Computed values

At the HSE06+rVV10 on r2SCAN+rVV10 geometries level, one Cr atom on free-standing monolayer 1H-MoS2 with one S vacancy in the upper face, at 4% biaxial tension (where it lands from above, in a periodic sheet of 80 atoms) shows a HOMO level, with the atom-side vacuum level as zero of -5.93 eV and a LUMO energy referenced to vacuum at the atom-bearing face of -4.85 eV.